Computed values

According to r2SCAN, the (011) surface of Th2MoN3 [Immm] has a surface energy γ of 1.86 J m⁻².
At the r2SCAN+rVV10 level, orthorhombic Mg2In12Sn10PTe23(013) [Imm2, no. 44] shows a surface energy γ of 0.40 J m⁻².
At the r2SCAN level, orthorhombic Sc3Ag2Zn2(105) [Immm, no. 71] shows a surface energy γ of 1.22 J m⁻².
According to r2SCAN, monoclinic MgTiV2O8(112) [C2/m, no. 12] has a surface energy γ of 0.58 J m⁻².
At the r2SCAN level, monoclinic CaTbFeCoSi4(211) [P21/m, no. 11] shows a surface energy γ of 1.27 J m⁻².
According to r2SCAN, the (01-18) surface of Fe6Ga [R-3m] has a surface energy γ of 2.36 J m⁻².
At the r2SCAN level, TlSe-type thallium indium ditelluride(100) shows a surface energy γ of 0.18 J m⁻².
According to r2SCAN, the (103) surface of YAgHfSe4 [P4122] has a surface energy γ of 0.60 J m⁻².
According to r2SCAN, hexagonal ZrPd3(0001) [P63/mmc, no. 194] has a surface energy γ of 1.59 J m⁻².
At the r2SCAN level, the (22-41) surface of Sr2PtO4 [P-62m] (remark: may be polar) shows a surface energy γ of 1.23 J m⁻².
At the r2SCAN level, the (100) surface of Mg2CuIn8 [P4/mmm] shows a surface energy γ of 0.54 J m⁻².
At the r2SCAN level, the (103) surface of tetragonal Ba2Fe2O5 (dibarium ferrite) [P4/mmm, no. 123] shows a surface energy γ of 0.76 J m⁻².
According to r2SCAN, L21 MgNi2Sb(221) (non-spin-polarized) (remark: perhaps lowered by a distortion) has a surface energy γ of 0.90 J m⁻².
At the r2SCAN level, rhombohedral ScSnO2(01-12) [R-3m, no. 166] shows a surface energy γ of 0.81 J m⁻².
According to r2SCAN, the (0001) surface of Nb6Si2O11 [P-3m1] has a surface energy γ of 1.27 J m⁻².
At the r2SCAN level, the (100) surface of ThCu4Cd [F-43m] shows a surface energy γ of 1.59 J m⁻².
At the r2SCAN+U+rVV10 level, the (11-1) surface of monoclinic CuGa2O4 (copper(II) gallate) [P21/m, no. 11] shows a surface energy γ of 1.50 J m⁻².
According to r2SCAN, cubic Y3Ni8(110) [Im-3m, no. 229] has a surface energy γ of 1.62 J m⁻².
At the r2SCAN+rVV10 level, hexagonal GaWO3(OH)3(11-20) [P63, no. 173] shows a surface energy γ of 0.75 J m⁻².
According to r2SCAN, rhombohedral Cu3Ta4O12(10-11) [R3c, no. 161] has a surface energy γ of 1.01 J m⁻².
According to r2SCAN, trigonal RbTl2I3(20-21) [P-3m1, no. 164] has a surface energy γ of 0.15 J m⁻².
At the r2SCAN level, tetragonal Ta19Nb4PbBi(001) [P4mm, no. 99] shows a surface energy γ of 0.17 J m⁻².
According to r2SCAN+rVV10, cubic TlTaO3(211) [Pm-3m, no. 221] has a surface energy γ of 0.79 J m⁻².
At the r2SCAN level, the (101) surface of monoclinic ZnTiO3 (zinc metatitanate) [C2/m, no. 12] (remark: may be polar) shows a surface energy γ of 0.93 J m⁻².
According to r2SCAN, cubic Ca7HgO8(110) [Fm-3m, no. 225] has a surface energy γ of 1.71 J m⁻².
According to r2SCAN, orthorhombic calcium stannate(121) has a surface energy γ of 1.45 J m⁻².
According to r2SCAN, hexagonal Re7MnB16(10-10) [P-6m2, no. 187] (alternative termination, non-spin-polarized) has a surface energy γ of 3.37 J m⁻².
At the r2SCAN level, the (211) surface of OI-TiO2 [Pbca] shows a surface energy γ of 0.91 J m⁻². Experiment gives TiO2 (brookite, Pbca) a mean surface energy of 1 J/m² (calorimetry).
At the r2SCAN level, tetragonal TiHg2(103) [I4/mmm, no. 139] shows a surface energy γ of 0.87 J m⁻².
At the r2SCAN+rVV10 level, orthorhombic Ba3AuO4(010) [Cmmm, no. 65] shows a surface energy γ of 0.68 J m⁻².
At the r2SCAN+rVV10 level, the (211) surface of RhCuZn2Sb2 [I-42d] shows a surface energy γ of 1.11 J m⁻².
According to r2SCAN, orthorhombic MgRh3Ge2(212) [Pnma, no. 62] has a surface energy γ of 1.36 J m⁻².